[r²SCAN ΔSCF on r²SCAN+rVV10 geometries] bare Ru(0001), Ru atom (in C14H18Ru; bonded to H and 6 C, and to 3 Ru of the surface) of reacted Ru(EtCp)2 (rearranged), coverage 0.99 per nm² (remark: its lab check passed, but had no case like this; other products may be lower; less sure for a transition metal in a compound): Ru 3d5/2 core-level binding energy relative to E_F (calibrated against one experimental peak) = 280.04 eV, Ru 3d5/2 CLS relative to the substrate component = 0.04 eV, ΔBE_initial(Ru 3d5/2) vs. substrate peak = -0.29 eV, Ru 3d5/2 final-state shift vs. the substrate line = 0.33 eV